First-principles data

r2SCAN predicts that W₄Cr₉ [No. 166] (under biaxial strain of -0.8% in the (0001) plane) has a V/N of 12.7 Å3/atom.

PBEsol gives BeHgZn₂Te₂Se₂ [No. 1] a V/N of 24.9 Å3/atom.